First-principles data

Ga2TeSe (P-6m2), iodine dopant on a tellurium site, 25% I / r²SCAN+D3(BJ) / calculated energy separation between the highest filled and lowest empty states 0.000 eV
2H-tungsten disulphide (P63/mmc), neutral sulfur on the tungsten site, 24-atom cell / HSE06 (remark: doubtful: the k-points may have missed a band edge, or a crossing of bands) / calculated energy separation between the highest filled and lowest empty states 0.578 eV
TiSnO4 (Cmmm), V substituting for Ti, 1 in 4 / HSE06+D3(BJ) / calculated energy separation between the highest filled and lowest empty states 3.094 eV / net magnetic moment of the simulation cell (spin only) 1 μB / largest on-site spin moment 0.814 μB
Ge2Si3 (R3m), B substituting for Si (site 5 of 6), 16.7% B / LDA / calculated energy separation between the highest filled and lowest empty states 0.000 eV
Cd5HgZn2Se8 (P3m1) / PBE+D3 / calculated energy separation between the highest filled and lowest empty states 0.158 eV
ReNCl4 (I4) / HSE06@PBE / calculated energy separation between the highest filled and lowest empty states 2.041 eV
AlGa3N2P2 (P3m1) / PBEsol / calculated energy separation between the highest filled and lowest empty states 0.000 eV
SnSi2CGe2 (P3m1) / HSE06 / calculated energy separation between the highest filled and lowest empty states 0.134 eV
fcc strontium, substitutional lanthanum dopant, 6.25% La / PBEsol / calculated energy separation between the highest filled and lowest empty states 0.000 eV
SnTiSe4 (P3m1), aluminum dopant on a tin site, 1 in 4 / r²SCAN+rVV10 / calculated energy separation between the highest filled and lowest empty states 0.000 eV
Ga3In4As7 (Cm), neutral indium monovacancy (site 3 of 4), 42-atom cell / LDA / calculated energy separation between the highest filled and lowest empty states 0.000 eV
ZnCu2GeTe4 (I-4), under +0.8% of biaxial strain in the (001) plane / PBEsol+D3(BJ) / calculated energy separation between the highest filled and lowest empty states 0.000 eV
Co4GeSi3 (R3), In substituting for Ge, 1 in 4 / PBE / calculated energy separation between the highest filled and lowest empty states 0.000 eV
SnGe4Si (P3m1), antimony dopant on a silicon site, 1 in 4 / revPBE+D3(BJ)-ATM / calculated energy separation between the highest filled and lowest empty states 0.000 eV
InGaAsSb (Pmm2), under -2.4% of biaxial strain in the (100) plane ({100} on the underlying tetragonal axes) / PBEsol / calculated energy separation between the highest filled and lowest empty states 0.000 eV
Nb2KRbO6 (Amm2), nitrogen dopant on an oxygen site (site 4 of 4), 8.33% N / r2SCAN / calculated energy separation between the highest filled and lowest empty states 1.275 eV
carbon, two-dimensional (2D) nanosheet / revTPSS / calculated energy separation between the highest filled and lowest empty states 0.000 eV
MoWS3Se (P3m1), phosphorus dopant on a sulfur site (site 3 of 3), 16.7% P / PBE+D3(BJ) / calculated energy separation between the highest filled and lowest empty states 0.000 eV
Ti3NiO6 (R3), Co substituting for Ti (site 3 of 3), 1 in 12 / PBE / calculated energy separation between the highest filled and lowest empty states 0.000 eV
Ga3As2Sb (P3m1), tin dopant on a gallium site (site 1 of 6), 16.7% Sn / SCAN / calculated energy separation between the highest filled and lowest empty states 0.000 eV
HfSeS (P3m1), gallium dopant on a hafnium site (site 1 of 2), 1 in 8 / PBE+D3(BJ) / calculated energy separation between the highest filled and lowest empty states 0.000 eV
ZrSiC2 (R3m), neutral carbon on the zirconium site, under +3.6% of biaxial strain in the (0001) plane (on the ordered crystal's own axes), 28-atom cell / HSE06@PBE / calculated energy separation between the highest filled and lowest empty states 0.884 eV
Sb2SeTe2 (Cm), iodine dopant on a tellurium site (site 4 of 4), 12.5% I / PBE+D3(BJ) / calculated energy separation between the highest filled and lowest empty states 0.000 eV
Hf4SSe6Te (Pm) / r²SCAN+rVV10 / calculated energy separation between the highest filled and lowest empty states 0.000 eV